Simulation summary

Compound	Symmetry	System	Method	Remark	Result
the aqueous cleavage of the Zr-O bond of Zr(OH)3-OZr(OH)3 (a cluster model of ZrO2) by F⁻	-	4 further explicit waters, etchant at 1 mol/L, a path on which the metal first binds the new group	PBE0-D3(BJ)/SMD//B3LYP-D4	this method missed its lab check; includes the metal's uptake of water; the metal may hold too few waters; forms with a further bridge, which can be much lower, were left out	Gibbs energy of the reactant complex relative to the separated reactants (25 °C) -47.7 kJ/mol; Gibbs energy of the first transition state relative to the separated reactants (Zr-F forms, 25 °C) -16.5 kJ/mol; Gibbs energy of the intermediate relative to the separated reactants (with the bond whole and a new group other than water on the metal, 25 °C) -86.4 kJ/mol; Gibbs energy of the second transition state relative to the separated reactants (Zr-O breaks, 25 °C) -35.3 kJ/mol; Gibbs energy of the product complex relative to the separated reactants (25 °C) -65.8 kJ/mol
bare beta-Ga$_{2}$O$_{3}$(010)	-	reaction GaCl3* + CH3CN(g) → GaCl3(CH3CN)* at a top Ga atom (originally bonded to 3 O), lateral cell area of 1.37 nm²	r2SCAN+rVV10	not checked against measurements; a state may be metastable; the surface is metastable, as it has a lower form	reaction energy of the ligand's uptake -0.26 eV
an O vacancy with added N near the interface of amorphous Al2O3 on ZnO(11-20)	-	0.5 Å into the ZnO from interface 1	HSE	one site in one model	net spin moment (charge state +2) 1 μB; length of the N atom's shortest bond, to O (charge state +2) 1.391 Å; intrinsic atomic orbital (IAO) charge of the N atom (charge state +2) -0.55 e; largest Hirshfeld spin of one atom, on N (charge state +2) 0.65 μB
wurtzite GaN	P63mc	Cr on Ga's site, charge -1, spin 2, about C3v symmetry, nucleus: N with 4 Ga at 1.93 to 1.96 Å, 4.95 Å from the atom with the most spin, mean of 6 alike	HSE	-	principal ¹⁴N hyperfine value (smallest in size) 0.88 MHz; principal ¹⁴N hyperfine value (middle in size) 0.89 MHz; principal ¹⁴N hyperfine value (largest in size) 1.14 MHz; core-polarization part of the isotropic ¹⁴N hyperfine coupling -0.03 MHz
a-Al$_{2}$O$_{3}$/a-InGaZn$_{4}$O$_{7}$ stack	-	added N atom (bonded to 1 O at 1.54 Å and 3 Al at 1.89 to 1.96 Å; 5.3 Å into the amorphous Al2O3 from the interface) at an O vacancy with added N (charge +1; 5.3 Å into the amorphous Al2O3 from the interface) in a stack	HSE06 ΔSCF	atoms' shifts narrowly missed their lab check; one small model of the interface	core-level N 1s binding energy (on a scale that puts the mean O 1s line of the amorphous Al2O3 at 531 eV, calibrated to one measured line of each element) 399.26 eV
*N$_{2}$H$_{4}$ + *I → *NH$_{2}$NH + *HI step over N-terminated ε-phase TaN(10-11)	-	-	optB88-vdW//rev-vdW-DF2	not checked against measurements	reaction energy (each species adsorbed separately) 1.06 eV
In-Ga-O in the amorphous phase (In:Ga at. ratio 1:5)	-	O atom (bonded to 3 Ga; 3.19 Å from the defect) at an O vacancy (charge +2; the missing O was bonded to 1 In and 2 Ga; nearest metals Ga at 2.5 Å, In at 2.7 Å, In at 3.4 Å, Ga at 3.6 Å and Ga at 3.7 Å)	LAK on r2SCAN geometries	such values missed their lab check; a learned potential made the glass; includes a lasting rearrangement of the glass	quadrupole coupling C_Q of ¹⁷O 4.97 MHz
amorphous Al$_{2}$O$_{3}$ surface at a coverage of 7.2 F atoms per nm²	-	surface Al atom (bonded to F and 4 O, and to C of the adsorbate; 1.8 Å below the adsorbate-free surface's top heavy atom) beside intact adsorbed CF2, at a coverage of 0.90/nm²	PBEsol ΔSCF on r2SCAN+rVV10 geometries	its lab check passed, but had no case like this; one small patch, and a learned potential made the glass; the surface is metastable, as it has a lower form; its calibration, in a metal, may not carry over; at best metastable, as a reacted form is lower	core-level Al 2p3/2 binding energy (from the vacuum level of the adsorbate-free surface, calibrated to one measured line) 81.44 eV
In-Ga-Zn oxide (amorphous, 2:3:1 metal atomic ratio)	-	Ga atom (bonded to 5 O at 1.81 to 2.06 Å), quenched, defect-free, sample ID 6	r²SCAN	such values missed their lab check; a learned potential made the glass	quadrupole coupling C_Q of ⁷¹Ga -36.7 MHz; field-gradient asymmetry η 0.40
amorphous-phase GeSe	-	reaction Ge-Ge + H2 → Ge-H + H-Ge of one molecule with one Ge-Ge bond, single site chosen for a low-energy TS: bond length 2.7 Å, Ge under attack bound to 3 Se and 1 Ge, departing Ge bound to 2 Se and 2 Ge with angles of 101°, 113° and 127° to that bond	transition-state theory on r2SCAN+rVV10	not checked against measurements; a learned potential made the glass; other bonds change too; may be several orders of magnitude too high; no tunnelling or back reaction	log10 of the rate constant in s⁻¹ (once the molecule is beside the bond, 25 °C) 6.8; log10 of the rate per bond in s⁻¹ (in equilibrium with the gas at 1 bar, 25 °C) -7.6
homogeneous gas reaction in which SiBr(CH$_{3}$)$_{3}$ and Al(CH$_{3}$)$_{3}$ swap ligands to yield Si(CH$_{3}$)$_{4}$ and Al(CH$_{3}$)$_{2}$Br	-	-	ωB97X-D3(BJ)	-	Si-Br distance (reacting bond in the first reactant) 2.24 Å; Si-Br Mayer bond order (reacting bond in the first reactant) 1.06; Hirshfeld charge on the Si in the first reactant 0.37 e; Al-C distance (reacting bond in the second reactant) 1.96 Å; Al-C Mayer bond order (reacting bond in the second reactant) 1.05; Hirshfeld charge on the Al in the second reactant 0.59 e
one Au adatom at the triangular-microfaceted B step of the Re(0001) surface	-	-	r2SCAN+rVV10	this method missed its lab check on metal adatoms	adsorption energy at the step's foot, from the free atom (negative if bound) -4.296 eV